DFT results

I1 S1 Sm1 [P2_1/c] was studied in GGA-PBE (remark: 4f moments left out), where its magnetic moment per atom equals 0.00 μB/atom.
Within r2SCANh, Ra2AcSbO6 [R-3] is found to have a theoretical Eg^dir of 5.22 eV, a ρ of 8.66 g/cm³ and an energy above the convex hull of competing phases of -69 meV/atom.
Within r2SCAN+U, Co1 Lu2 Mo1 O6 [P2_1/m] is found to have a heat of formation of -2.80 eV/atom.
Au3 V1 [Pm-3m] was studied in r²SCAN, where its heat of formation equals -0.01 eV/atom.
When CsSrI3 (Cmcm) is measured, the density is 4.25 g/cm³ (single crystal, Eu-doped). Within r²SCAN, CsSrI3 [Cmcm] is found to have a ρ of 4.11 g/cm³, an energy above the convex hull of competing phases of -18 meV/atom and a crystal binding energy relative to isolated atoms of 3.17 eV/atom.
Cu1 Gd2 S4 [C2/m] was studied in GGA-PBE, where its cell volume per atom equals 22.1 Å3/atom.
Within r2SCAN+rVV10, F5 Nb2 O7 V2 [P1] is found to have a theoretical band gap of 0.70 eV.
vacancy-ordered double perovskite Cs2WBr6 was studied in GGA-PBE, where its ρ equals 4.55 g/cm³, its energy above the convex hull of competing phases equals -28 meV/atom, its crystal binding energy relative to isolated atoms equals 3.13 eV/atom and its total DOS at the Fermi energy equals 0.97 per eV per atom.